compound & system & method & remark & bond dissociation energy D_0 [eV] \\
\hline
the gas-phase dissociation AsH2(SMe) → AsH2 + SMe & - & CCSD(T)//ωB97X-D3(BJ) & not checked against measurements & 2.41 \\
gas-phase dissociation AlCl(NHMe) → AlCl + NHMe & - & ωB97M-V//ωB97X-D3(BJ) & not checked against measurements & 1.97 \\
unimolecular decomposition of CH$_{2}$Cl(g) to CH$_{2}$(g) and Cl(g) & - & r2SCAN-D4//ωB97X-D3(BJ) & not checked against measurements & 4.04 \\
the gas-phase dissociation SbOF → SbO + F & - & B2GP-PLYP-D3(BJ)//ωB97X-D3(BJ) & not checked against measurements & 4.61 \\
unimolecular decomposition of CHF$_{2}$CHF(g) to CHF$_{2}$CF(g) and H(g) & parent molecule: 1,2,2-trifluoroethyl radical & CCSD(T)//ωB97X-D3(BJ) & not checked against measurements & 4.02 \\
La(SiH$_{3}$)$_{3}$ → La(SiH$_{3}$)$_{2}$ + SiH$_{3}$ (gas phase) & - & CCSD(T)//ωB97X-D3(BJ) & not checked against measurements & 2.32 \\
unimolecular decomposition of CrO$_{2}$Cl(NH$_{2}$)(g) to CrOCl(NH$_{2}$)(g) and O(g) & - & r2SCAN-D4//ωB97X-D3(BJ) & not checked against measurements; the double hybrid and the other functionals disagree & 5.17 \\
unimolecular decomposition of MoO$_{2}$H$_{2}$(g) to Mo(O)H$_{2}$(g) and O(g) & - & r2SCAN-D4//ωB97X-D3(BJ) & not checked against measurements & 6.76 \\
B(OH)$_{3}$ → B(OH)$_{2}$ + OH (gas phase) & - & CCSD(T)//ωB97X-D3(BJ) & not checked against measurements & 6.30 \\
gas-phase dissociation Ir(C4H6) → Ir + 1,3-C4H6 & ligand: butadiene & ωB97M-V//ωB97X-D3(BJ) & not checked against measurements; includes a large, rough spin-orbit shift & 2.00 \\
unimolecular decomposition of ZrCl$_{3}$I(g) to ZrCl$_{2}$I(g) and Cl(g) & - & CCSD(T)//ωB97X-D3(BJ) & not checked against measurements & 4.88 \\
gas-phase dissociation Ga(vinyl)3 → Ga(vinyl)2 + C2H3 & - & ωB97M-V//ωB97X-D3(BJ) & not checked against measurements & 3.65 \\
unimolecular decomposition of Al(CF$_{3}$)Cl(g) to Al(CF$_{3}$)(g) and Cl(g) & - & r2SCAN-D4//ωB97X-D3(BJ) & not checked against measurements & 3.77 \\
splitting of a free AlOCl2 molecule into neutral AlCl2 and O fragments & - & r2SCAN-D4//ωB97X-D3(BJ) & not checked against measurements & 4.59 \\
gas-phase dissociation GaF3(SMe2) → GaF2(SMe2) + F & - & B2GP-PLYP-D3(BJ)//ωB97X-D3(BJ) & not checked against measurements & 5.55 \\
the gas-phase dissociation CoS → Co + S & - & PBE0-D3(BJ)//ωB97X-D3(BJ) & not checked against measurements & 3.59 \\
gas-phase dissociation GaMe3(NMe3) → GaMe3 + NMe3 & - & B2GP-PLYP-D3(BJ)//ωB97X-D3(BJ) & not checked against measurements & 0.94 \\
unimolecular decomposition of GeCl$_{3}$I(g) to GeCl$_{2}$I(g) and Cl(g) & - & CCSD(T)//ωB97X-D3(BJ) & not checked against measurements & 3.71 \\
the gas-phase dissociation SbMe2 → SbMe + CH3 & - & CCSD(T)//ωB97X-D3(BJ) & not checked against measurements & 2.21 \\
unimolecular decomposition of IrO$_{2}$H$_{2}$(g) to IrO$_{2}$H(g) and H(g) & - & ωB97M-V//ωB97X-D3(BJ) & not checked against measurements & 1.85 \\
unimolecular decomposition of SiCl$_{2}$(NH$_{2}$)(g) to SiCl(NH$_{2}$)(g) and Cl(g) & - & ωB97M-V//ωB97X-D3(BJ) & not checked against measurements & 2.58 \\
the gas-phase dissociation GaF3(NCMe) → GaF2(NCMe) + F & NCMe: acetonitrile & r2SCAN-D4//ωB97X-D3(BJ) & not checked against measurements & 5.55 \\
unimolecular decomposition of ICN(g) to CN(g) and I(g) & parent molecule: cyanogen iodide & ωB97M-V//ωB97X-D3(BJ) & not checked against measurements & 3.48 \\
gas-phase dissociation SiEtCl3 → SiEtCl2 + Cl & - & CCSD(T)//ωB97X-D3(BJ) & not checked against measurements & 4.80 \\